Computed values

TPSS gives ordered Sc$_{0.75}$Al$_{0.125}$In$_{0.125}$N [#3] (remark: doubtful: it includes the strain energy of another functional's geometry) an E$_{f}$ of -1.6 eV/atom.
MACE-MPA-0+D3(BJ) (machine-learned potential) gives a sheet of GeP an E$_{f}$ of 0.1 eV/atom.
DFT-PBEsol predicts that InCl [#63] has an E$_{f}$ of -0.8 eV/atom. In the lab, InCl (cubic, P213) shows a formation enthalpy of -186 kJ/mol.
PBE+D3(BJ) gives thortveitite-type In$_{2}$Si$_{2}$O$_{7}$ (remark: doubtful: it includes the strain energy of another functional's geometry) an E$_{f}$ of -2.2 eV/atom.
r2SCAN+rVV10 predicts that r-BN has an E$_{f}$ of -1.4 eV/atom. When BN (R3m) is measured, the formation enthalpy is -247.6 kJ/mol (r-BN (rhombohedral), 298 K, derived from measured w-BN to r-BN transformation enthalpy, transformation enthalpy calorimetry).
DFT-PBEsol gives Hg$_{3}$S$_{2}$Se [#8] an E$_{f}$ of -0.2 eV/atom.
DFT-r2SCAN predicts that MoWPt$_{4}$NiSi$_{5}$ [#6] has an E$_{f}$ of -0.4 eV/atom.
rSCAN gives CoPtCu [#156] (remark: doubtful: it includes the strain energy of another functional's geometry) an E$_{f}$ of 0.0 eV/atom.
DFT-PBEsol predicts that Zn$_{2}$ScGa$_{3}$O$_{8}$ [#166] (remark: doubtful: it includes the strain energy of another functional's geometry) has an E$_{f}$ of -2.1 eV/atom.
MACE-MPA-0 (machine-learned potential) predicts that ordered Mg$_{0.75}$Cd$_{0.25}$O [#221] has an E$_{f}$ of -2.3 eV/atom.
r2SCAN+rVV10 gives TiHfCN [P4mm] (remark: doubtful: it includes the strain energy of another functional's geometry) an E$_{f}$ of -1.6 eV/atom.
DFT-PBEsol gives NaCoF4 [Cmmm] an E$_{f}$ of -2.1 eV/atom.